- the reaction Co(Me-amd)2* → Co(CH3NC(CH2)NCH3)(Me-amd)* + H* on Si-terminated CoSi2(111) precovered with 2.0 Me-amd per nm², 1.49 nm² cell, Me-amd: N,N'-dimethylacetamidinate: harmonic transition-state theory on RPBE//rev-vdW-DF2 (remark: the layer rearranges into a higher form than its reference, and a lower one may exist; may be too fast, as any rise to the separated fragments isn't counted; the reactant is unbound in this method, so this means little) log10(k_f/s⁻¹) at 200 °C 2.3, log10(k_f/s⁻¹) at 300 °C 4.2, log10(k_f/s⁻¹) at 400 °C 5.5
- reaction CHCHC* → CHCC* + H* on Si-terminated ZrSi2(021) (axes c < a < b): harmonic transition-state theory on RPBE//rev-vdW-DF2 (remark: a much lower path may exist) log10(k_f/s⁻¹) at 200 °C -1.9, log10(k_f/s⁻¹) at 300 °C 0.8, log10(k_f/s⁻¹) at 400 °C 2.7, log10 of the backward rate constant in site⁻¹ s⁻¹ at 300 °C and unit coverages 1.9
- the reaction SiCl4* → SiCl3* + Cl* on Si-terminated IrSi(011) (axes b < a < c) precovered with 2.5 CH2CHCH2 per nm², 1.57 nm² cell: harmonic transition-state theory on RPBE//rev-vdW-DF2 (remark: the barrier may be too high, as the path starts above the reactants' lowest state; may be too fast, as any rise to the separated fragments isn't counted; the reactant is unbound in this method, so this means little) log10(k_f/s⁻¹) at 200 °C -6.4, log10(k_f/s⁻¹) at 300 °C -3.1, log10(k_f/s⁻¹) at 400 °C -0.8
- Al(CH3)Cl(ads) → AlCl(ads) + CH3(ads) on Al3Ta(110) (Al termination, C precoverage 9.3 nm⁻²), lateral cell area: 1.4 nm²: harmonic transition-state theory on rev-vdW-DF2 (remark: this method missed its lab check on clean surfaces' barriers; the surface itself rearranges; the layer rearranges into a higher form than its reference, and a lower one may exist; an adsorbed state may be short-lived; the layer has a lower arrangement that the search missed; the search may have missed a lower arrangement of the layer; may include a further rebuilding of the surface; only an estimate, as no saddle converged; may be too fast, as any rise to the separated fragments isn't counted) log10(k_f/s⁻¹) at 200 °C 10.5, log10(k_f/s⁻¹) at 300 °C 10.9, log10(k_f/s⁻¹) at 400 °C 11.1
- dissociation of adsorbed HCl into Cl and H on the mixed Ni/Si-terminated (111) surface of NiSi at a precoverage of 6.9 Cl per nm², lateral cell area: 1.16 nm²: harmonic transition-state theory on RPBE//rev-vdW-DF2 (remark: the reactant is unbound in this method, so this means little) log10(k_f/s⁻¹) at 200 °C 3.0, log10(k_f/s⁻¹) at 300 °C 4.6, log10(k_f/s⁻¹) at 400 °C 5.7
- dissociation of adsorbed CH3CH2I into adsorbed CH2CH2I and H on CO-precovered Ru(0001) (9.8 CO per nm²), lateral cell area: 1.02 nm²: harmonic transition-state theory on r2SCAN+rVV10//rev-vdW-DF2 (remark: the same calculation in rev-vdW-DF2 missed its lab check on clean surfaces' barriers; only an estimate, as no saddle converged; further bonds break past the saddle) log10(k_f/s⁻¹) at 200 °C 1.2, log10(k_f/s⁻¹) at 300 °C 3.1, log10(k_f/s⁻¹) at 400 °C 4.4
- dissociation of adsorbed N2H4 into adsorbed NH2NH and H on N(CH3)2-precovered Mo(110) (2.7 N(CH3)2 per nm²), lateral cell area: 1.12 nm²: harmonic transition-state theory on RPBE//rev-vdW-DF2 log10(k_f/s⁻¹) at 200 °C 8.3, log10(k_f/s⁻¹) at 300 °C 9.1, log10(k_f/s⁻¹) at 400 °C 9.6, log10 of the backward rate constant in site⁻¹ s⁻¹ at 300 °C and unit coverages -3.2
- reaction MoH2Cp2* → MoHCp2* + H* on Si-terminated tetragonal MoSi2(112) precovered with 3.0 (Cp) per nm², lateral cell area: 1.65 nm²: harmonic transition-state theory on rev-vdW-DF2 (remark: this method missed its lab check on clean surfaces' barriers; the search may have missed a lower arrangement of the layer; may be too fast, as any rise to the separated fragments isn't counted) log10(k_f/s⁻¹) at 200 °C 6.0, log10(k_f/s⁻¹) at 300 °C 7.2, log10(k_f/s⁻¹) at 400 °C 8.1
- N2O* dissociation to N2* + O* on O/Ir(111) with an initial coverage of 9.7 O atoms/nm², lateral cell area: 1.03 nm²: harmonic transition-state theory on r2SCAN+rVV10//rev-vdW-DF2 (remark: the same calculation in rev-vdW-DF2 missed its lab check on clean surfaces' barriers; the layer rearranges into a higher form than its reference, and a lower one may exist; the search may have missed a lower arrangement of the layer) log10(k_f/s⁻¹) at 200 °C 4.2, log10(k_f/s⁻¹) at 300 °C 5.3, log10(k_f/s⁻¹) at 400 °C 6.1, log10 of the backward rate constant in site⁻¹ s⁻¹ at 300 °C and unit coverages -6.5, log10 of the reactive sticking probability at 300 °C, assuming no blocking by the layer -6.4
- 1,5-cyclooctadiene* → cyclo[CH2CH2CHCHCH2CHCHCH]* + H* over Pt(111), cod: 1,5-cyclooctadiene: harmonic transition-state theory on r2SCAN+rVV10//rev-vdW-DF2 (remark: the same calculation in rev-vdW-DF2 missed its lab check on barriers) log10(k_f/s⁻¹) at 200 °C 7.1, log10(k_f/s⁻¹) at 300 °C 8.1, log10(k_f/s⁻¹) at 400 °C 8.9, log10 of the backward rate constant in site⁻¹ s⁻¹ at 300 °C and unit coverages 2.7, log₁₀ of the surface reaction probability per collision from the gas phase at 300 °C 0.0
- reaction Rh(hfac)(CO)2* + O* → Rh(CF3C(O)CC(CF3)O)(CO)2* + OH* on Rh(111) precovered with 7.6 O per nm², 1.57 nm² cell, hfac: hexafluoroacetylacetonate: harmonic transition-state theory on RPBE//rev-vdW-DF2 (remark: the layer rearranges into a higher form than its reference, and a lower one may exist; the layer has a lower arrangement that the search missed; the barrier may be too high, as the path starts above the reactants' lowest state; the search may have missed a lower arrangement of the layer; may be too fast, as any rise to the separated fragments isn't counted) log10 of the forward rate constant in s⁻¹ at 200 °C, per site at unit coverages -24.0, log10 of the forward rate constant in s⁻¹ at 300 °C, per site at unit coverages -17.6, log10 of the forward rate constant in s⁻¹ at 400 °C, per site at unit coverages -13.1
- reaction Ni(EtCp)2* → Ni(cyclo[C(CHCH3)CHCHCHCH])(EtCp)* + H* on Al/Ni-terminated NiAl(110) precovered with 1.8 CH3CH(CH2)CH3 per nm², lateral cell area: 1.64 nm²: harmonic transition-state theory on RPBE//rev-vdW-DF2 (remark: may be too fast, as any rise to the separated fragments isn't counted; the reactant is unbound in this method, so this means little) log10(k_f/s⁻¹) at 200 °C 5.0, log10(k_f/s⁻¹) at 300 °C 6.4, log10(k_f/s⁻¹) at 400 °C 7.4
- reaction RhCl(CO)* → RhCl* + CO* on Si-terminated MnP-type RhSi(011) (axes b < a < c) precovered with 3.8 Cl per nm², lateral cell area: 1.58 nm²: harmonic transition-state theory on optB88-vdW//rev-vdW-DF2 (remark: the same calculation in rev-vdW-DF2 missed its lab check on clean surfaces' barriers; the barrier may be too high, as the path starts above the reactants' lowest state; the saddle has no imaginary mode on a rigid slab) log10(k_f/s⁻¹) at 200 °C 1.6, log10(k_f/s⁻¹) at 300 °C 3.5, log10(k_f/s⁻¹) at 400 °C 4.8, log10 of the backward rate constant in site⁻¹ s⁻¹ at 300 °C and unit coverages 6.4
- reaction Al(CH3)2Cl* → Al(CH3)2* + Cl* on Al-terminated θ-CuAl2(001) precovered with 3.8 (Cp) per nm², lateral cell area: 1.83 nm²: harmonic transition-state theory on r2SCAN+rVV10//rev-vdW-DF2 (remark: the same calculation in rev-vdW-DF2 missed its lab check on clean surfaces' barriers; the surface itself rearranges; an adsorbed state may be short-lived; the barrier may be far too high, as the path may not begin at the reactant's lowest pose; the layer rearranges into a higher form than its reference, and a lower one may exist; the search may have missed a lower arrangement of the layer; only an estimate, as no saddle converged; may be too fast, as any rise to the separated fragments isn't counted) log10(k_f/s⁻¹) at 200 °C -2.6, log10(k_f/s⁻¹) at 300 °C 0.0, log10(k_f/s⁻¹) at 400 °C 1.9
- Ti(CH3CH(CH3)O)4* → Ti(CH3CH(CH3)O)3* + CH3CH(CH3)O* on Si-terminated C54-TiSi2(111) with 13.2 H nm⁻² preadsorbed, lateral cell area: 1.82 nm²: harmonic transition-state theory on r2SCAN+rVV10//rev-vdW-DF2 (remark: the same calculation in rev-vdW-DF2 missed its lab check on clean surfaces' barriers; the surface itself rearranges; the layer has a lower arrangement that the search missed; the saddle has no imaginary mode on a rigid slab; the search may have missed a lower arrangement of the layer; may include a further rebuilding of the surface; may be too fast, as any rise to the separated fragments isn't counted) log10(k_f/s⁻¹) at 200 °C -2.0, log10(k_f/s⁻¹) at 300 °C 0.7, log10(k_f/s⁻¹) at 400 °C 2.6
- reaction CpH* → cyclo[CCH2CHCHCH]* + H* on Hf/N-terminated HfN(100): harmonic transition-state theory on r2SCAN+rVV10//rev-vdW-DF2 (remark: the same calculation in rev-vdW-DF2 missed its lab check on barriers) log10(k_f/s⁻¹) at 200 °C -4.0, log10(k_f/s⁻¹) at 300 °C -0.8, log10(k_f/s⁻¹) at 400 °C 1.5, log10 of the backward rate constant in site⁻¹ s⁻¹ at 300 °C and unit coverages 2.4, log₁₀ of the surface reaction probability per collision from the gas phase at 300 °C 0.0
- MoCl4* + SiCl3* -> MoCl3* + SiCl4* on Si-terminated Mo5Si3 (110): harmonic transition-state theory on r2SCAN+rVV10//rev-vdW-DF2 (remark: the same calculation in rev-vdW-DF2 missed its lab check on barriers; a bond is so stretched that an adsorbate may be little more than its pieces; close to its periodic image, so may depend on the cell's size; the barrier may be far too high, as the path may not begin at the reactant's lowest pose; the path's real top is probably higher; only an estimate, as no saddle converged) log10 of the forward rate constant in s⁻¹ at 200 °C, per site at unit coverages -8.9, log10 of the forward rate constant in s⁻¹ at 300 °C, per site at unit coverages -5.1, log10 of the forward rate constant in s⁻¹ at 400 °C, per site at unit coverages -2.4
- the reaction CH3I* → CH3* + I* on Sc/Si-terminated ScSi(010) (axes c < a < b): harmonic transition-state theory on rev-vdW-DF2 (remark: this method missed its lab check on barriers) log10(k_f/s⁻¹) at 200 °C 12.3, log10(k_f/s⁻¹) at 300 °C 12.4, log10(k_f/s⁻¹) at 400 °C 12.6, log10 of the backward rate constant in site⁻¹ s⁻¹ at 300 °C and unit coverages -8.1, log₁₀ of the surface reaction probability per collision from the gas phase at 300 °C 0.0
- reaction Sc(Me-amd)Cp2* → ScCp2* + Me-amd* on Al/Sc-terminated Al3Sc(111) precovered with 2.5 CH3CH(CH2)CH3 per nm², 2.03 nm² cell, Me-amd: N,N'-dimethylacetamidinate: harmonic transition-state theory on optB88-vdW//rev-vdW-DF2 (remark: the same calculation in rev-vdW-DF2 missed its lab check on clean surfaces' barriers; the barrier may be far too high, as the path may not begin at the reactant's lowest pose; may be too fast, as any rise to the separated fragments isn't counted) log10(k_f/s⁻¹) at 200 °C -15.2, log10(k_f/s⁻¹) at 300 °C -10.8, log10(k_f/s⁻¹) at 400 °C -7.7, log10 of the reactive sticking probability at 300 °C, assuming no blocking by the layer -16.3
- surface reaction Al(C2H5)2F* → Al(C2H5)F* + C2H5* over Al-terminated D0_23-ZrAl3(110): harmonic transition-state theory on r2SCAN+rVV10//rev-vdW-DF2 (remark: the same calculation in rev-vdW-DF2 missed its lab check on barriers) log10(k_f/s⁻¹) at 200 °C 12.2, log10(k_f/s⁻¹) at 300 °C 12.2, log10(k_f/s⁻¹) at 400 °C 12.3, log10 of the backward rate constant in site⁻¹ s⁻¹ at 300 °C and unit coverages 12.0, log₁₀ of the surface reaction probability per collision from the gas phase at 300 °C 0.0
- elementary step SiHF2* → SiF2* + H* on the Si-terminated (210) surface of HfSi (cell with b < c < a): harmonic transition-state theory on rev-vdW-DF2 (remark: this method missed its lab check on barriers) log10(k_f/s⁻¹) at 200 °C 10.6, log10(k_f/s⁻¹) at 300 °C 11.0, log10(k_f/s⁻¹) at 400 °C 11.3, log10 of the backward rate constant in site⁻¹ s⁻¹ at 300 °C and unit coverages 11.5
- the reaction Al(CH3)Cl2* → Al(CH3)Cl* + Cl* on Al/Cu-terminated η2-CuAl(001) (axes b < c < a): harmonic transition-state theory on RPBE//rev-vdW-DF2 log10(k_f/s⁻¹) at 200 °C 7.6, log10(k_f/s⁻¹) at 300 °C 8.6, log10(k_f/s⁻¹) at 400 °C 9.3, log10 of the backward rate constant in site⁻¹ s⁻¹ at 300 °C and unit coverages 9.5, log₁₀ of the surface reaction probability per collision from the gas phase at 300 °C 0.0
- reaction Ti(N(CH3)2)2Cl2* → Ti(N(CH3)2)2Cl* + Cl* on Al-terminated γ-TiAl(110) precovered with 17.5 Al per nm², lateral cell area: 1.37 nm²: harmonic transition-state theory on r2SCAN+rVV10//rev-vdW-DF2 (remark: the same calculation in rev-vdW-DF2 missed its lab check on clean surfaces' barriers; the energy of spin polarization is rev-vdW-DF2's; the slab's lower magnetic state isn't used; may be too fast, as any rise to the separated fragments isn't counted) log10(k_f/s⁻¹) at 200 °C 9.9, log10(k_f/s⁻¹) at 300 °C 10.5, log10(k_f/s⁻¹) at 400 °C 10.9, log₁₀ of the surface reaction probability per collision from the gas phase at 300 °C 0.0
- the reaction Co(Me-amd)2* → Co(CH3NC(CH3)NCH2)(Me-amd)* + H* on Co/Si-terminated CoSi(100) precovered with 10.2 H per nm², 1.56 nm² cell, Me-amd: N,N'-dimethylacetamidinate: harmonic transition-state theory on r2SCAN+rVV10//rev-vdW-DF2 (remark: the same calculation in rev-vdW-DF2 missed its lab check on clean surfaces' barriers; the energy of spin polarization is rev-vdW-DF2's; the barrier may be far too high, as the path may not begin at the reactant's lowest pose; the slab's lower magnetic state isn't used; may be too fast, as any rise to the separated fragments isn't counted; may be bound too weakly, as this method favours another spin) log10(k_f/s⁻¹) at 200 °C -5.7, log10(k_f/s⁻¹) at 300 °C -2.5, log10(k_f/s⁻¹) at 400 °C -0.2
- SiH3Cl* → SiH3* + Cl* over Si-terminated Mo3Si(110) in the presence of 3.0 CO per nm², lateral cell area: 1.35 nm²: harmonic transition-state theory on r2SCAN+rVV10//rev-vdW-DF2 (remark: the same calculation in rev-vdW-DF2 missed its lab check on clean surfaces' barriers) log10(k_f/s⁻¹) at 200 °C 10.1, log10(k_f/s⁻¹) at 300 °C 10.6, log10(k_f/s⁻¹) at 400 °C 10.9, log10 of the backward rate constant in site⁻¹ s⁻¹ at 300 °C and unit coverages 10.2, log10 of the reactive sticking probability at 300 °C, assuming no blocking by the layer 0.0
- fluorine transfer from adsorbed Al(N(CH3)2)F to the Al/Ru-terminated RuAl(110) surface leaving adsorbed Al(N(CH3)2): harmonic transition-state theory on r2SCAN+rVV10//rev-vdW-DF2 (remark: the same calculation in rev-vdW-DF2 missed its lab check on barriers; the slab's lower magnetic state isn't used) log10(k_f/s⁻¹) at 200 °C 3.5, log10(k_f/s⁻¹) at 300 °C 5.4, log10(k_f/s⁻¹) at 400 °C 6.8, log10 of the backward rate constant in site⁻¹ s⁻¹ at 300 °C and unit coverages 13.1
- F loss from TiF2* to give TiF* and F* on the Al-terminated (110) facet of Al3Ti already carrying 10.7 C adatoms per nm², lateral cell area: 1.4 nm²: harmonic transition-state theory on r2SCAN+rVV10//rev-vdW-DF2 (remark: the same calculation in rev-vdW-DF2 missed its lab check on clean surfaces' barriers; the surface itself rearranges; the layer rearranges into a lower form than its reference; an adsorbed state may be short-lived; the layer has a lower arrangement that the search missed; the saddle has no imaginary mode on a rigid slab; counts from the reactant's rearranged layer; the top may be too high, as its layer is in a higher form than the reactant's; may include a further rebuilding of the surface; the saddle is mainly another motion than the bond's breaking) log10(k_f/s⁻¹) at 200 °C 4.8, log10(k_f/s⁻¹) at 300 °C 6.3, log10(k_f/s⁻¹) at 400 °C 7.3
- Al(N(CH3)2)2(C5H5)_ads → Al(N(CH3)2)2_ads + C5H5_ads on the Al-terminated Ni2Al3 (10-11) surface: harmonic transition-state theory on optB88-vdW//rev-vdW-DF2 (remark: the same calculation in rev-vdW-DF2 missed its lab check on barriers; an adsorbate's ring lies on the surface, and has nearly left its metal) log10(k_f/s⁻¹) at 200 °C 6.7, log10(k_f/s⁻¹) at 300 °C 7.8, log10(k_f/s⁻¹) at 400 °C 8.7
- the reaction Pt(CO)* → Pt* + CO* on Si-terminated PtSi(011) (axes b < a < c) precovered with 12.7 Pt per nm², 1.58 nm² cell: harmonic transition-state theory on r2SCAN+rVV10//rev-vdW-DF2 (remark: the same calculation in rev-vdW-DF2 missed its lab check on clean surfaces' barriers; the surface itself rearranges; the layer rearranges into a lower form than its reference; the layer has a lower arrangement that the search missed; the barrier may be too high, as the path starts above the reactants' lowest state; counts from the reactant's rearranged layer; the top may be too high, as its layer is in a higher form than the reactant's; the layer is metastable) log10(k_f/s⁻¹) at 200 °C 5.2, log10(k_f/s⁻¹) at 300 °C 6.5, log10(k_f/s⁻¹) at 400 °C 7.3
- reaction TaCp2(NH)* → TaCp2* + NH* on N-terminated ε-TaN(10-11): harmonic transition-state theory on optB88-vdW//rev-vdW-DF2 (remark: the same calculation in rev-vdW-DF2 missed its lab check on barriers) log10(k_f/s⁻¹) at 200 °C 4.4, log10(k_f/s⁻¹) at 300 °C 5.9, log10(k_f/s⁻¹) at 400 °C 7.0, log10 of the backward rate constant in site⁻¹ s⁻¹ at 300 °C and unit coverages 1.7
- the reaction Mo(NH)(CO)4* → Mo(NH)(CO)3* + CO* on Mo/N-terminated β-Mo2N(001): harmonic transition-state theory on RPBE//rev-vdW-DF2 (remark: an earlier saddle may be higher) log10(k_f/s⁻¹) at 200 °C 9.3, log10(k_f/s⁻¹) at 300 °C 9.8, log10(k_f/s⁻¹) at 400 °C 10.2, log10 of the backward rate constant in site⁻¹ s⁻¹ at 300 °C and unit coverages 7.9
- reaction SiH3CH3* → CH3* + SiH3* on Ni-terminated δ-Ni2Si(100) (axes b < a < c) precovered with 5.7 CO per nm², lateral cell area: 1.05 nm²: harmonic transition-state theory on r2SCAN+rVV10//rev-vdW-DF2 (remark: the same calculation in rev-vdW-DF2 missed its lab check on clean surfaces' barriers; the layer rearranges into a higher form than its reference, and a lower one may exist; only an estimate, as no saddle converged) log10(k_f/s⁻¹) at 200 °C -7.4, log10(k_f/s⁻¹) at 300 °C -4.0, log10(k_f/s⁻¹) at 400 °C -1.6, log10 of the backward rate constant in site⁻¹ s⁻¹ at 300 °C and unit coverages -1.1, log10 of the reactive sticking probability at 300 °C, assuming no blocking by the layer -6.7